Simulation summary

Task: estimate the GGA-PBEsol result for CdCoOS(101) [P4/nmm] (10.2 Å film).
Answer: γ_surf 0.70 J m⁻²

Q: What does r2SCAN meta-GGA give for Pd4AlGaS6 [P1]?
A: The average volume per atom is 19.2 A^3/atom.

Task: estimate the HSE06+D3(BJ) result for a fluorine dopant on an oxygen site (F_O) in Cl2OOs [Immm] (1 in 9) (remark: doubtful).
Answer: substitution energy -0.21 eV

Task: estimate the SevenNet-l3i5 (machine-learned potential) result for ZrTiGe [P-62m].
Answer: average volume per atom 18.7 A^3/atom